First-principles data

Crystal  System  Functional  Remark  Result
amorphous InGaZnO4 of low density (5.53 g/cm³)  O atom (of a hydroxyl; neighbours Ga at 2.12 Å (which has 5 O), In at 2.23 Å (6 O), In at 2.27 Å (5 O); H at 0.964 Å; 0.96 Å from the defect) at interstitial H (charge +1; as a hydroxyl; nearest metals In at 2.6 Å, Ga at 2.6 Å, In at 3.0 Å, Ga at 3.0 Å and Zn at 3.5 Å), 1 eV broadening, energy scale calibrated to ZnO's measured peak  LAK with a full core hole on r2SCAN geometries  not checked against measurements; a learned potential made the glass; includes a lasting rearrangement of the glass  absolute height of the 1st of 3 peaks in the oxygen K-edge absorption spectrum 1.34 Mb; O K-edge absorption cross section at the 2nd of 3 peaks 0.62 Mb; oxygen K-edge X-ray absorption cross section at peak 3 of 3 0.51 Mb
amorphous mixed oxide of indium, gallium and zinc in the atomic proportions 1:3:2  O atom (neighbours Ga at 1.89 Å (which has 3 O), Zn at 1.98 Å (4 O), Zn at 2.06 Å (5 O), Zn at 2.08 Å (5 O); 2.72 Å from the defect) at an O vacancy (charge 0; the missing O was bonded to 3 Ga; nearest metals Ga at 1.4 Å, Ga at 1.6 Å, Ga at 3.3 Å, Zn at 3.3 Å and Zn at 3.3 Å), 1 eV broadening, energy scale calibrated to ZnO's measured peak  LAK with a full core hole on r2SCAN geometries  not checked against measurements; a learned potential made the glass  absolute height of the 1st of 4 peaks in the oxygen K-edge absorption spectrum 0.77 Mb; O K-edge absorption cross section at the 2nd of 4 peaks 0.82 Mb; oxygen K-edge X-ray absorption cross section at peak 3 of 4 0.89 Mb; maximum cross-section of the 4th of 4 peaks in the O K-edge absorption spectrum 0.47 Mb
amorphous mixed oxide of indium, gallium and zinc in the atomic proportions 5:1:3  O atom (neighbours Ga at 1.89 Å (which has 4 O), Zn at 2.10 Å (4 O), In at 2.24 Å (6 O), In at 2.27 Å (6 O)), defect-free, quenched sample 3, 1 eV broadening, energy scale calibrated to ZnO's measured peak  LAK with a full core hole on r2SCAN geometries  not checked against measurements; a learned potential made the glass  absolute height of the 1st of 2 peaks in the oxygen K-edge absorption spectrum 1.09 Mb; O K-edge absorption cross section at the 2nd of 2 peaks 0.83 Mb
indium gallium oxide (amorphous, 1 In per 1 Ga)  O atom (neighbours Ga at 1.89 Å (which has 4 O), Ga at 2.09 Å (5 O), In at 2.16 Å (6 O), In at 2.21 Å (5 O)), defect-free, quenched sample 3, 1 eV broadening, energy scale calibrated to ZnO's measured peak  LAK with a full core hole on r2SCAN geometries  not checked against measurements; a learned potential made the glass  absolute height of the 1st of 4 peaks in the oxygen K-edge absorption spectrum 0.89 Mb; O K-edge absorption cross section at the 2nd of 4 peaks 0.81 Mb; oxygen K-edge X-ray absorption cross section at peak 3 of 4 0.78 Mb; maximum cross-section of the 4th of 4 peaks in the O K-edge absorption spectrum 0.36 Mb